{"formula": "Pnma TiSi (210) on Fm-3m TiC (100)", "xc": "r2SCAN+rVV10", "work of separation (WoS) [J/m^2]": 2.10, "closest atomic contact across the interface [Å]": 1.90, "work function difference (TiSi minus TiC) [eV]": -0.196}
{"formula": "Cmcm MgTi2O5(001) on P-3m1 ZrS2(0001)", "xc": "r2SCAN+rVV10", "work of separation (WoS) [J/m^2]": 0.310, "closest atomic contact across the interface [Å]": 2.88, "interfacial dipole energy [eV]": -0.220}
{"formula": "P31c Ge3N4 (10-10) on P4/nmm BaHfN2 (001)", "xc": "r2SCAN+rVV10", "work of separation (WoS) [J/m^2]": 1.87, "closest atomic contact across the interface [Å]": 1.80, "interfacial dipole energy [eV]": 2.35}
{"formula": "C2/m CuAl (001) on R-3m NaYS2 (10-14)", "xc": "r2SCAN+rVV10", "remark": "this method failed a lab check: work of separation", "work of separation (WoS) [J/m^2]": 0.985}
{"formula": "P63/mmc Mg(0001) on I4/mmm HfH2(101)", "xc": "r2SCAN+rVV10", "work of separation (WoS) [J/m^2]": 1.45, "closest atomic contact across the interface [Å]": 2.11, "work function difference (Mg minus HfH2) [eV]": 0.125}
{"formula": "P-62m SrP (10-10) on I4/mmm Sr2TiO4 (001)", "xc": "r2SCAN+rVV10", "work of separation (WoS) [J/m^2]": 0.841, "closest atomic contact across the interface [Å]": 2.55, "interfacial dipole energy [eV]": 1.24}
{"formula": "R-3m Sb(0001) on Fm-3m Pd(111)", "xc": "r2SCAN+rVV10", "work of separation (WoS) [J/m^2]": 2.25, "closest atomic contact across the interface [Å]": 2.48, "work function difference (Sb minus Pd) [eV]": -1.27}
{"formula": "I41/amd YSi2 (001) on P63/mmc Ru (10-10)", "xc": "r2SCAN+rVV10", "work of separation (WoS) [J/m^2]": 4.68, "closest atomic contact across the interface [Å]": 2.27, "work function difference (YSi2 minus Ru) [eV]": -0.319}
{"formula": "Sn-ended CaSnO3 (010) (orthorhombic perovskite type) with a Ru (0001) overlayer", "xc": "r2SCAN+rVV10", "remark": "this method failed a lab check: a work of adhesion's change between two substrates", "interfacial cleavage energy [J/m^2]": 2.37, "work of adhesion (lesser of the work of separation and twice the metal surface energy) [J/m^2]": 2.37, "wetting angle [degrees]": 106}
{"formula": "I-42d AgAlSe2 (101) on I-42d CuBSe2 (101)", "xc": "r2SCAN+rVV10", "work of separation (WoS) [J/m^2]": 0.684, "closest atomic contact across the interface [Å]": 2.30, "interfacial dipole energy [eV]": 0.317}
{"formula": "Pm-3m BaMoO3 (110) on Pnma LaInO3 (100)", "xc": "r2SCAN+rVV10", "remark": "this method failed a lab check: work of separation", "work of separation (WoS) [J/m^2]": 2.76}
{"formula": "Pm-3m MgAu(110) on C2/m As2Te3(201)", "xc": "r2SCAN+rVV10", "remark": "this method failed a lab check: work of separation", "work of separation (WoS) [J/m^2]": 0.764}
{"formula": "Fd-3m YNi2(110) on P63/mmc Ru(0001)", "xc": "r2SCAN+rVV10", "work of separation (WoS) [J/m^2]": 4.20, "closest atomic contact across the interface [Å]": 2.30, "work function difference (YNi2 minus Ru) [eV]": -1.05}
{"formula": "Fm-3m Cs2SnCl6(110) on F-43m InP(110)", "xc": "r2SCAN+rVV10", "work of separation (WoS) [J/m^2]": 0.359, "closest atomic contact across the interface [Å]": 2.10, "interfacial dipole energy [eV]": 0.143}
{"formula": "I4/mmm Sr4As2O (110) on P63/mmc Mg3BN3 (10-10)", "xc": "r2SCAN+rVV10", "work of separation (WoS) [J/m^2]": 0.845, "closest atomic contact across the interface [Å]": 2.67, "interfacial dipole energy [eV]": -0.609}
{"formula": "Fm-3m SrF2(111) on P63mc CdS(10-10)", "xc": "r2SCAN+rVV10", "work of separation (WoS) [J/m^2]": 0.549, "closest atomic contact across the interface [Å]": 2.35, "interfacial dipole energy [eV]": -0.814}
{"formula": "P-6m2 NbN (10-10) on Pm-3m SrMg (100), lattice match 3", "xc": "r2SCAN+rVV10", "work of separation (WoS) [J/m^2]": 1.87, "closest atomic contact across the interface [Å]": 2.73, "work function difference (NbN minus SrMg) [eV]": 2.68}
{"formula": "La2SiO5 (100) (X1 oxyorthosilicate type) with an In (101) overlayer", "xc": "r2SCAN+rVV10", "remark": "this method failed a lab check: a work of adhesion's change between two substrates", "interfacial cleavage energy [J/m^2]": 0.860, "work of adhesion (lesser of the work of separation and twice the metal surface energy) [J/m^2]": 0.859}
{"formula": "P63/mmc Ti2AlN(0001) on P-3m1 Nd2O2Se(0001)", "xc": "r2SCAN+rVV10", "remark": "this method failed a lab check: work of separation", "work of separation (WoS) [J/m^2]": 2.44}
{"formula": "Pnma Pt3Ge2 (101) on I4/m Nb5Te4 (110)", "xc": "r2SCAN+rVV10", "work of separation (WoS) [J/m^2]": 1.16, "closest atomic contact across the interface [Å]": 2.56, "work function difference (Pt3Ge2 minus Nb5Te4) [eV]": 1.12}
{"formula": "Pnma CaSc2O4 (001) on Pa-3 MgSe2 (100)", "xc": "r2SCAN+rVV10", "work of separation (WoS) [J/m^2]": 0.877, "closest atomic contact across the interface [Å]": 2.00, "interfacial dipole energy [eV]": -0.764}
{"formula": "Cmcm Y3Ge4 (001) on P6/mmm NbAu2 (11-20)", "xc": "r2SCAN+rVV10", "work of separation (WoS) [J/m^2]": 2.72, "closest atomic contact across the interface [Å]": 2.59, "work function difference (Y3Ge4 minus NbAu2) [eV]": -2.19}
{"formula": "P42/nmc Nb4O5 (100) on I-42d CuAlS2 (101)", "xc": "r2SCAN+rVV10", "remark": "this method failed a lab check: work of separation", "work of separation (WoS) [J/m^2]": 1.96}
{"formula": "I41/amd YSi2 (001) on Fm-3m Ir2P (100), lattice match 2", "xc": "r2SCAN+rVV10", "work of separation (WoS) [J/m^2]": 5.26, "closest atomic contact across the interface [Å]": 2.25, "work function difference (YSi2 minus Ir2P) [eV]": -0.580}